RPBE predicts that ordered Sb-for-Mo substitution (1 per 16 Mo sites) in Mo in #229 (neutral Mo₁₅Sb supercell, space group Pm-3m, uniaxial tension along [100], transverse stresses relaxed) has a true tensile stress (at 1% tensile strain) of 2.82 GPa, a true tensile stress (at 2.5% tensile strain) of 6.67 GPa, a true tensile stress (at 5% tensile strain) of 12.1 GPa, a true tensile stress (at 7.5% tensile strain) of 16.4 GPa, a true tensile stress (at 10% tensile strain) of 19.2 GPa and a true tensile stress (at 12.5% tensile strain) of 20.4 GPa.
r²SCAN+rVV10 gives a neutral Te atom on As's site in clean AlAs (110) (1.36 nm² surface cell) a Bader charge of the Te atom (in the top atomic layer) of -1.41 e, a Bader charge of the Te atom (in the second atomic layer) of -1.51 e, a Bader charge of the Te atom (in the third atomic layer) of -1.50 e, a Bader charge of the Te atom (in the fourth atomic layer) of -1.49 e and a Bader charge of the Te atom (in the sixth atomic layer) of -1.50 e.
r2SCAN gives ZnTe (F-43m) with As on 6.25% of the Te sites (1.1×10²¹ cm⁻³) (periodic array of neutral dopants, at the undoped r2SCAN+rVV10 lattice, no spin-orbit coupling) (remark: the same calculation in HSE06 missed its lab check) a theoretical change in the band gap on doping (between the host-like band edges) of -0.095 eV.
LC-ωPBE-D3(BJ)/SMD//B3LYP-D4 gives the aqueous cleavage of the Ti-N bond of Ti(OOH)(OH)2-NHTi(OH)3 (a cluster model of titanium nitride in peroxide) by water (hydrolytic cleavage in neat water with 3 additional explicit waters) (remark: this method missed its lab check; includes the metal's uptake of water; the metal may hold too few waters; forms with a further bridge, which can be much lower, were left out) a Gibbs energy of the reactant complex relative to the separated reactants (25 °C) of -11.9 kJ/mol, a Gibbs energy of the transition state relative to the separated reactants (Ti-N breaks and H transfer, 25 °C) of 19.2 kJ/mol and a Gibbs energy of the product complex relative to the separated reactants (25 °C) of -86.7 kJ/mol.